Computed values

Hf5CuSb3 (P63/mcm)
functional: DFT-r2SCAN
absorption of a small sphere in water (400 to 700 nm): 14 μm²/μm³
absorption of a small sphere in water (700 to 1350 nm): 5.5 μm²/μm³

YCo2SiB (I4mm)
functional: DFT-r2SCAN
absorption of a small sphere in water (400 to 700 nm): 19 μm²/μm³
absorption of a small sphere in water (700 to 1350 nm): 6.7 μm²/μm³

Ca2Ni7AlP3 (I-4m2)
functional: DFT-r2SCAN
absorption of a small sphere in water (400 to 700 nm): 24 μm²/μm³
absorption of a small sphere in water (700 to 1350 nm): 6.6 μm²/μm³

Pd3Mo2 (I4/mmm)
functional: DFT-r2SCAN
absorption of a small sphere in water (400 to 700 nm): 11 μm²/μm³
absorption of a small sphere in water (700 to 1350 nm): 2.8 μm²/μm³

Au4RhMg5 (P4/mmm)
functional: DFT-r2SCAN
absorption of a small sphere in water (400 to 700 nm): 14 μm²/μm³
absorption of a small sphere in water (700 to 1350 nm): 2.4 μm²/μm³

ScY2Te3 (Immm)
functional: r2SCAN+rVV10
absorption of a small sphere in water (400 to 700 nm): 25 μm²/μm³
absorption of a small sphere in water (700 to 1350 nm): 16 μm²/μm³

Au2In3 (P63/mmc)
functional: DFT-r2SCAN
absorption of a small sphere in water (400 to 700 nm): 9.9 μm²/μm³
absorption of a small sphere in water (700 to 1350 nm): 3.2 μm²/μm³

Cu2ZnSnTe3Se (Cm)
functional: r2SCAN+rVV10
absorption of a small sphere in water (400 to 700 nm): 7.5 μm²/μm³
absorption of a small sphere in water (700 to 1350 nm): 4.4 μm²/μm³

Ba4Bi3ZnO12 (Im-3m)
functional: DFT-r2SCAN
absorption of a small sphere in water (400 to 700 nm): 7.2 μm²/μm³
absorption of a small sphere in water (700 to 1350 nm): 7.5 μm²/μm³

RuTiSb (Pnma)
functional: DFT-r2SCAN
absorption of a small sphere in water (400 to 700 nm): 11 μm²/μm³
absorption of a small sphere in water (700 to 1350 nm): 3.7 μm²/μm³

BaAu2Zn2 (I4/mmm)
functional: DFT-r2SCAN
absorption of a small sphere in water (400 to 700 nm): 21 μm²/μm³
absorption of a small sphere in water (700 to 1350 nm): 5.2 μm²/μm³

InCu2La8 (C2/m)
functional: DFT-r2SCAN
absorption of a small sphere in water (400 to 700 nm): 18 μm²/μm³
absorption of a small sphere in water (700 to 1350 nm): 3.8 μm²/μm³

AuS (C2/c)
functional: DFT-r2SCAN
absorption of a small sphere in water (400 to 700 nm): 18 μm²/μm³
absorption of a small sphere in water (700 to 1350 nm): 2.3 μm²/μm³

Sn2Ag9Ca (R-3m)
functional: DFT-r2SCAN
absorption of a small sphere in water (400 to 700 nm): 22 μm²/μm³
absorption of a small sphere in water (700 to 1350 nm): 2.6 μm²/μm³

AlZn2Pt8 (C2/m)
functional: DFT-r2SCAN
absorption of a small sphere in water (400 to 700 nm): 14 μm²/μm³
absorption of a small sphere in water (700 to 1350 nm): 3.5 μm²/μm³

Cu2Y3Ge4 (C2/m)
functional: DFT-r2SCAN
absorption of a small sphere in water (400 to 700 nm): 16 μm²/μm³
absorption of a small sphere in water (700 to 1350 nm): 5.5 μm²/μm³